{"compound": "ferroelectric LiNbO3", "space_group": "R3c", "system": "vanadium at the lithium position", "method": "DFT (r2SCAN)", "remark": "this charge state isn't settled", "local magnetic moment on the V atom in charge state +3, within its PAW sphere [Bohr magnetons]": 0.96, "local magnetic moment on the V atom in charge state +2, within its PAW sphere [Bohr magnetons]": 1.74, "local magnetic moment on the V atom in charge state +1, within its PAW sphere [Bohr magnetons]": 2.22}